First-principles data

At the hybrid DFT (HSE06) level, the B_C-V_C associate in cubic diamond (C) (charge 0, spin 1/2, about Cs symmetry, nucleus: B with 3 C at 1.55 Å, part of the defect, 2.69 Å from the atom with the most spin) (remark: may be spin-contaminated) shows an e²qQ/h for ¹¹B of 5.11 MHz, an asymmetry of the EFG tensor of 0.02, a net spin within the atom's Voronoi cell of -0.011 electrons, a s-projected spin magnetization within the atom's PAW sphere of -0.001 electrons and a spin-up minus spin-down p occupation in the atom's PAW sphere of -0.009 electrons.

At the hybrid DFT (HSE06) level, interstitial N in BN (space group F-43m) (charge 0, spin 1/2, about D2 symmetry, nucleus: B with 4 N at 1.44 to 1.60 Å, 1.44 Å from the atom with the most spin, mean of 4 alike) shows an e²qQ/h for ¹¹B of 0.70 MHz, an asymmetry of the EFG tensor of 0.26, a net spin within the atom's Voronoi cell of 0.016 electrons, a s-projected spin magnetization within the atom's PAW sphere of 0.003 electrons and a spin-up minus spin-down p occupation in the atom's PAW sphere of 0.009 electrons.

According to hybrid DFT (HSE06), B on Si's site next to interstitial Fe in diamond cubic Si (space group Fd-3m) (charge +1, spin 2, about Cs symmetry, nucleus: B with 4 Si at 2.10 to 2.17 Å and 1 Fe at 2.17 Å, part of the defect, 2.17 Å from the atom with the most spin) has an e²qQ/h for ¹¹B of -0.64 MHz, an asymmetry of the EFG tensor of 0.57, a net spin within the atom's Voronoi cell of 0.071 electrons, a s-projected spin magnetization within the atom's PAW sphere of -0.002 electrons and a spin-up minus spin-down p occupation in the atom's PAW sphere of 0.033 electrons.

According to hybrid DFT (HSE06), the B_Si-N_O associate in quartz (SiO₂) (space group P3₂21) (charge -1, spin 1/2, about C1 symmetry, nucleus: B with 3 O at 1.47 Å and 1 N at 1.53 Å, part of the defect, 1.53 Å from the atom with the most spin) has an e²qQ/h for ¹¹B of -0.60 MHz, an asymmetry of the EFG tensor of 0.31, a net spin within the atom's Voronoi cell of -0.004 electrons, a s-projected spin magnetization within the atom's PAW sphere of -0.005 electrons and a spin-up minus spin-down p occupation in the atom's PAW sphere of -0.013 electrons.

According to r2SCAN on HSE06 geometries, the B_C-Oᵢ associate in 4H-SiC (4H polytype, charge +2, spin 1/2, on the quasi-cubic site of C, about Cs symmetry, nucleus: B with 1 O at 1.32 Å and 2 Si at 1.96 Å, part of the defect and with the most spin) has an e²qQ/h for ¹¹B of 4.73 MHz and a net spin within the atom's Voronoi cell of 0.252 electrons.

According to r2SCAN on HSE06 geometries, the B_Al-V_Al associate in wurtzite AlN (space group P6₃mc) (charge -2, spin 1/2, about C1 symmetry, nucleus: B with 4 N at 1.59 to 1.68 Å, part of the defect, 1.59 Å from the atom with the most spin) has an e²qQ/h for ¹¹B of 0.42 MHz and a net spin within the atom's Voronoi cell of -0.016 electrons.

According to r2SCAN on HSE06 geometries, B on Si's site next to C on Si's site in β-Si3N4 (space group P63/m) (charge 0, spin 1/2, about C1 symmetry, nucleus: B with 4 N at 1.56 to 1.80 Å, part of the defect, 4.08 Å from the atom with the most spin) has an e²qQ/h for ¹¹B of 1.60 MHz and a net spin within the atom's Voronoi cell of 0.000 electrons.

At the hybrid DFT (HSE06) level, B on Ge's site next to a vacancy of Ge in diamond-cubic Ge (space group Fd-3m) (at the measured lattice, charge 0, spin 1/2, about Cs symmetry, nucleus: B with 3 Ge at 2.08 Å, part of the defect, 4.39 Å from the atom with the most spin) (remark: sensitive to the k-mesh) shows an e²qQ/h for ¹¹B of 3.55 MHz, an asymmetry of the EFG tensor of 0.02 and a net spin within the atom's Voronoi cell of 0.001 electrons.

According to hybrid DFT (HSE06), B on Ga's site in wurtzite GaN (space group P63mc) (charge +1, spin 1/2, about C3v symmetry, nucleus: B with 3 N at 1.53 Å, part of the defect, 2.75 Å from the atom with the most spin) has an e²qQ/h for ¹¹B of 3.68 MHz, an asymmetry of the EFG tensor of 0.00, a net spin within the atom's Voronoi cell of 0.000 electrons and a spin-up minus spin-down p occupation in the atom's PAW sphere of -0.005 electrons.

According to hybrid DFT (HSE06), a B_Si center in hafnon (HfSiO₄) (charge +1, spin 1, about C2v symmetry, nucleus: B with 4 O at 1.41 to 1.55 Å, part of the defect, 1.55 Å from the atom with the most spin) (remark: a lower, rearranged state exists) has an e²qQ/h for ¹¹B of -1.43 MHz, an asymmetry of the EFG tensor of 0.76, a net spin within the atom's Voronoi cell of -0.027 electrons, a s-projected spin magnetization within the atom's PAW sphere of -0.009 electrons and a spin-up minus spin-down p occupation in the atom's PAW sphere of -0.027 electrons.

At the r2SCAN on HSE06 geometries level, a Bᵢ center in zinc-blende Si₀.₅Ge₀.₅ (an ordered alloy, charge 0, spin 1/2, about Cs symmetry, nucleus: B with 2 Si at 1.95 to 1.96 Å and 1 Ge at 1.98 Å, part of the defect, 1.98 Å from the atom with the most spin) (remark: this charge is never the stable one) shows an e²qQ/h for ¹¹B of 4.57 MHz and a net spin within the atom's Voronoi cell of 0.016 electrons.

At the r2SCAN on HSE06 geometries level, a Bᵢ center in monoclinic HfO₂ (space group P2₁/c) (charge 0, spin 1/2, about C1 symmetry, nucleus: B with 2 O at 1.48 to 1.50 Å and 3 Hf at 2.36 to 2.74 Å, part of the defect and with the most spin) (remark: this charge is never the stable one) shows an e²qQ/h for ¹¹B of -2.14 MHz and a net spin within the atom's Voronoi cell of 0.417 electrons.